Within CCSD(T)//ωB97X-D3(BJ), gaseous Mo(PMe3) (name: (trimethylphosphine)molybdenum) (remark: not checked against measurements; a ground state's spin is unsure) is found to have an adiabatic electron affinity (the anion is in loosely held pieces) of 0.47 eV.

A C atom (in C8H19O3Ti; bonded to 3 H and C; one of 6 alike) of the adsorbed product of the step O-Ti(OtBu)3* + H2O → O-Ti(OH)(OtBu)2* + tBuOH (earlier: Ti(OtBu)4 binds at O-H and loses OtBu as tBuOH) on TiO2(001) (anatase, hydroxylated, terminal OH at 4.7 nm⁻²) (surface coverage 0.78 nm⁻²) was studied in HSE06 ΔSCF on r2SCAN+rVV10 geometries (remark: not checked against measurements; the real surface's full reconstruction is left out; the product may have lower forms), where its core-level C 1s binding-energy shift (relative to C bonded to 3 H and C in gaseous Ti(OtBu)4) equals 0.08 eV.

Within PBEsol ΔSCF on r2SCAN+rVV10 geometries, a surface O atom (bonded to 2 In, and to Si of the adsorbate; 0.2 Å above the adsorbate-free surface's top heavy atom) beside reacted SiCl4 (split into Cl3Si (on O) and Cl (on In)) on bare bixbyite In2O3(111) (coverage 0.56 per nm²) (remark: its lab check passed, but had no case like this; other products may be lower) is found to have a core-level O 1s binding energy (from the vacuum level of the adsorbate-free surface, calibrated to one measured line) of 536.84 eV and a core-level O 1s binding-energy shift (relative to the substrate's own line) of 1.73 eV.

Within GGA-PBEsol, tetragonal MoSi2(110) ∥ TiN(001) coincidence interface with Si on an Mo site (1 antisite/1.06 nm², 6:12 surface-cell match, twist angle 1.7°, strain in TiN of 2.7% and -3.8%) (remark: not checked against measurements; an idealized interface, with no sites tried inside the TiN) is found to have a segregation energy from a substitutional site in bulk MoSi2 (negative if bound) (most stable site) of -3.09 eV.

Within r²SCAN, an extra Rh atom in amorphous LaAlO3 (charge +3, mean over cells' lowest sites) (remark: this method missed its lab check; a learned potential made the glass) is found to have a distance from Rh to its nearest atom of 1.92 Å.

A Ti–H defect pair (Ti_Al–H_i) in wurtzite AlN (P63mc, no. 186) (overall spin moment 1 μB when the defect charge is +1, 0 μB when it is 0, metastable arrangement when it is 0) was studied in r²SCAN (remark: one charge is never the lowest (negative U); a lower electronic state was found; such values missed their lab check), where its relaxation energy (charge +1, from the geometry of charge 0) equals 0.98 eV, its Huang Rhys factor (charge +1, from the geometry of charge 0) equals 21, its effective phonon energy (charge +1, along the +1/0 configuration coordinate) equals 41 meV, its relaxation energy (charge 0, from the geometry of charge +1) equals 0.79 eV, its Huang Rhys factor (charge 0, from the geometry of charge +1) equals 15 and its effective phonon energy (charge 0, along the +1/0 configuration coordinate) equals 46 meV.

the second transition state in the aqueous cleavage of the Si-O bond of Si(OSiH3)(CH3)2-OSiH3 (a cluster model of a low-k organosilicate) by HF with H3PO4 (3 further explicit waters, etchant at 1 mol/L, its parts already together, associative path; at this point: Si-O breaks and H transfer) was studied in ωB97M-V/SMD//B3LYP-D4, where its Si-O Wiberg bond order (bond to the leaving group) equals 0.41, its intrinsic atomic orbital charge on the central Si equals 1.66 e and its intrinsic atomic orbital charge on the leaving O equals -0.94 e.

an O vacancy with added S near the Al2O3/GaN(0001) interface (GaN(0001)/a-Al2O3, Ga face, interface 1, distance 0.8 Å into a-Al2O3) was studied in HSE (remark: one site in one model; a lower structure may be missing; includes a wider rearrangement of the stack; not checked against measurements), where its binding energy (positive if bound) relative to a free S atom (charge +2 before and after) equals 1.82 eV and its binding energy (positive if bound) relative to a free S atom (Fermi level at the VBM of GaN) equals 1.82 eV.

An Ag–N defect pair (AgZn–NO) in wurtzite ZnO (P63mc, no. 186) (charge -1, C3v symmetry, local vibrational mode: the only one, 2-fold degenerate) was studied in PBEsol at r2SCAN's lattice (remark: its lab check passed, but had no case like this), where its harmonic wavenumber equals 613 cm-1.

Within CCSD(T)//ωB97X-D3(BJ), gaseous Se(NEt2)(OH) (name: (diethylamido)(hydroxo)selenium) (remark: not checked against measurements; the ion is at best metastable) is found to have an adiabatic ionization energy of 7.65 eV.

Within HSE06 + transition-state theory with a kT/h prefactor, a Ga dangling bond (backed by three N) near the interface of SiO2 on the polar faces of Al0.25Ga0.75N (0.6 Å into the Al0.25Ga0.75N from interface 1, the metal face, (0001), of Al0.25Ga0.75N against SiO2, total charge 0, reaction: among the atoms of Ga-H + NH3, a step that breaks Ga-H, Ga-O and N-H and forms Al-N, Al-H, Ga-O and H-H) (remark: one path at one site in one model; a more direct path may be much lower; the H2 is bound to the site; not checked against measurements) is found to have a log10 of the zero-point-corrected forward rate per second (at 125 °C) of -10.7, a log10 of the zero-point-corrected forward rate per second (at 400 °C) of -0.8, a log10 of the zero-point-corrected reverse rate per second (at 125 °C) of 3.1 and a log10 of the zero-point-corrected reverse rate per second (at 400 °C) of 7.3.

Within PBEsol on HSE06 geometries, the model's only O atom bonded to three Al and one Ga in the amorphous Al2O3 in a stack of amorphous Al2O3 on amorphous InGa3Zn2O8 (remark: atoms' shifts narrowly missed their lab check; one small model of the interface) is found to have an initial-state O 1s binding-energy shift (relative to the mean line inside the amorphous Al2O3) of 0.71 eV.

An O atom (neighbours Ga at 1.88 Å (which has 4 O), Zn at 1.91 Å (4 O), Zn at 1.94 Å (4 O), Zn at 2.35 Å (4 O); 2.41 Å from the defect) at interstitial H (charge -1; as H on metal; nearest metals Zn at 1.7 Å, Ga at 1.8 Å, Zn at 2.6 Å, Ga at 2.7 Å and Zn at 2.7 Å) in amorphous oxide of Ga and Zn in the atomic ratio 1:1 was studied in HSE06 ΔSCF on r2SCAN geometries (remark: not checked against measurements; a learned potential made the glass; usually not the lowest form at this charge; without the cell's charged background, about 0.2 eV higher per unit of positive charge), where its core-level O 1s binding-energy shift (relative to its element's mean in the defect-free film) equals -0.56 eV.

Within r2SCAN+rVV10, the reaction O-Mg(C5H5)* + O3 → O-Mg(C5H5O3)* (oxidant's insertion; following O-H* + MgCp2 → O-Mg(C5H5)* + CpH; the grafted Mg is bonded to one O and two OH of the surface) on hydroxylated MgO(111), with 13.1 bridging OH per nm² (0.91 nm² cell) is found to have a zero-point correction to the reaction energy (from the separated reactants to the product) of 0.13 eV.

Within r2SCAN on r2SCAN+rVV10 geometries, a Co atom (bonded to 4 C, and to N and 2 Ta of the surface) of intact adsorbed CoCp2 on clean c-TaN(100) with a distorted structure (surface coverage 0.65 nm⁻²) (remark: the thin slab distorts; the surface is metastable, as it has a lower form; partly dissociated, with a bond stretched by over 18%) is found to have a Bader charge of Co (ground state) of 0.24 e, a Bader charge of Co (with the core hole, counting its charge) of 0.18 e and an adsorbate's gain of Bader electrons with the core hole (which overstates the charge transfer) of 0.95.

a C dangling bond (backed by three Si, a C adatom over a second-layer C) with added OH near the interface of SiO2 on the polar faces of 4H-SiC (0.4 Å into the amorphous SiO2 from interface 1, the Si face (0001) of 4H-SiC against SiO2) was studied in HSE (remark: one site in one model; a lower structure may be missing; the defect moves or rebonds away from this site; its depth differs with its charge; this method missed its lab check), where its transition level above valence band of 4H-SiC (+2/0) equals 0.79 eV.

An I atom (bonded to Ti, and to 2 Mo of the surface; one of 2 alike) of intact adsorbed TiI4 on clean Mo(110) (surface coverage 0.89 nm⁻²) was studied in RPBE ΔSCF on r2SCAN+rVV10 geometries (remark: its lab check passed, but had no case like this; partly dissociated, with a bond stretched by over 18%; at best metastable, as a reacted form is lower), where its core-level I 3d5/2 binding energy (from the Fermi level, calibrated to one measured line) equals 620.25 eV.

H-substituted cubic SrTiO3 (Pm-3m) ([H] = 1.0×10²¹ cm⁻³, 2.08% of O sites) (periodic dopants in the neutral charge state, lattice vectors of the r2SCAN-relaxed undoped host, spin-orbit effects omitted) was studied in HSE06 on r2SCAN geometries (remark: this method missed its lab check), where its calculated change in the band gap (undoped host with as many electrons in jellium) equals 0.056 eV, its optical effective mass (undoped host with as many electrons in jellium) equals 0.682 m_e and its unscreened plasma energy (undoped host with as many electrons in jellium) equals 1.46 eV.

a free-standing (-111) film of 6 cation layers cut from monoclinic (P21/c) ZrO2 (bare, doped with 1 Al for Zr and 1 F for O per 44 Å² cell, dopants in the second cation layer) was studied in LDA on r2SCAN+rVV10 geometries (remark: the same calculation in r2SCAN+rVV10 missed its lab check), where its segregation energy from the film's middle (negative if favorable) equals -0.190 eV per Al.

diffusion of the pair of substitutional Mg and a vacancy on Cu sites along the Σ5 (310)[001] symmetric tilt grain boundary in θ-CuAl2 was studied in r²SCAN (remark: not checked against measurements; the defect's lowest form includes an antisite, and might come apart), where its segregation energy from the same defect in bulk CuAl2 (negative if bound) equals -0.51 eV.

Si_Mo+V_S defect complex in free-standing 2H-MoS2 single layer was studied in HSE, where its most stable charge with Fermi level in mid gap equals 0.00 e, its highest stable charge equals 1 e and its lowest stable charge equals -1 e.

An ordered monolayer of the carboxylic acid C11H5F17O2 (R-COOH → RCOO* + ½ H2, R = 1H,1H,2H,2H-perfluorodecyl) on bare Re(0001) (3.05 molecules per nm², 1 per cell) was studied in optB88-vdW on rev-vdW-DF2 geometries (remark: this kind of calculation missed its lab check; such changes were mostly too negative; noisy by about 0.05 eV), where its change in work function on coating equals 0.23 eV.

Chlorine trapped by the boron vacancy in NbB2 (P6/mmm, no. 191) (Cl with 1 neighboring B, incl. vacancy formation, μ_Cl from HCl with H2 released, μ_B from pure B) was studied in RPBE on rescaled r2SCAN geometries (remark: not checked against measurements; the real crystal is probably full of vacancies, unlike this ideal one), where its solution energy (without zero-point energy) equals 9.15 eV and its solution energy (with zero-point energy from r2SCAN) equals 9.16 eV.

Li on Ga's site next to interstitial Li in wurtzite GaN (P63mc) (charge 0, spin 1/2, about Cs symmetry, nucleus: Ga with 4 N at 1.93 to 1.96 Å, 1.94 Å from the atom with the most spin) was studied in PBEsol on HSE06 geometries (remark: the isotropic part lacks core polarization), where its isotropic ⁶⁹Ga hyperfine coupling a equals -58.7 MHz and its axial ⁶⁹Ga hyperfine coupling b (A∥ = a + 2b) equals -1.43 MHz.

Within optB88-vdW//rev-vdW-DF2, the reaction Al(C2H5)3Br* → Al(C2H5)3* + Br* on Al-terminated D023-ZrAl3(110) (remark: the same calculation in rev-vdW-DF2 missed its lab check) is found to have an activation barrier from the adsorbed reactant of 0.41 eV.

Within HSE, an In-on-Hf substitution (InHf) in HfO2 (Pca21, no. 29) (charge 0, spin 1/2, about C1 symmetry, nucleus: Hf with 7 O at 2.05 to 2.20 Å, 2.14 Å from the atom with the most spin) (remark: a lower, rearranged state exists; the electron may be partly the host's own; the isotropic part lacks core polarization) is found to have a principal ¹⁷⁷Hf hyperfine value (smallest in size) of -10.2 MHz, a principal ¹⁷⁷Hf hyperfine value (middle in size) of -10.2 MHz and a principal ¹⁷⁷Hf hyperfine value (largest in size) of -11.1 MHz.

Within r2SCAN+rVV10, the band of the twist of SiH2 bonded to two O (one mode per cell) at the reacting site after the step O-SiH2(NHtBu)* + H2O → O-SiH2(OH)* + tBuNH2 (earlier: SiH2(NHtBu)2 binds at O-H and loses NHtBu as tBuNH2) on a-InGaZnO4 terminated by OH at an areal density of 6.9 nm⁻² (simulation cell of 1.2 nm²) (remark: not checked against measurements; one small patch, and a learned potential made the glass; the product may have lower forms) is found to have an infrared intensity (per cell, field normal to the surface) of 0.2 km/mol.

Within rev-vdW-DF2, an ordered monolayer of the amine C4H11N (R-NH2 → RNH2*, R = butyl) on clean Ni(111) (5.5 × 10¹⁴ molecules/cm², 2 per cell) (remark: this kind of calculation missed its lab check; such changes were mostly too negative) is found to have a change in work function on coating of -3.37 eV.

gaseous CH3F (name: fluoromethane) was studied in G0W0@ωB97X-D3(BJ)//ωB97X-D3(BJ) (remark: not checked against measurements), where its binding energy of occupied level 4 (counted from the highest, with levels of like energy grouped) equals 23.6 eV and its binding energy of occupied level 5 (counted from the highest, with levels of like energy grouped) equals 37.4 eV.

Within RPBE//r2SCAN+rVV10, the reaction I(g) → I(surface) on Si(111)(2×2) + 3.9 I/nm², adsorbed on the bare adatom–rest-atom surface (cell area 1.53 nm²) (remark: r2SCAN+rVV10 missed its lab check on metals; a rebuilt layer, which a real surface needn't reach) is found to have a mean reaction energy (from zero up to this coverage) of -2.58 eV.

Within HSE06 on r2SCAN geometries, a Zn atom (bonded to 4 O at 1.94 to 2.10 Å) in amorphous indium gallium zinc oxide with an atomic ratio of In:Ga:Zn = 2:3:1 (quenched sample no. 4, free of defects) (remark: such values missed their lab check; a learned potential made the glass) is found to have a quadrupole coupling C_Q of ⁶⁷Zn of 21.7 MHz.

Within r2SCAN+rVV10, the reaction S(g) → S(surface) on initially clean Rh(100) after adsorption of 7.0 S atoms per nm² (cell area 1.15 nm²) (remark: this method missed its lab check; its electronic state is in doubt; r2SCAN+rVV10's magnetism here may be an artefact) is found to have a mean reaction energy (from zero up to this coverage) of -6.22 eV.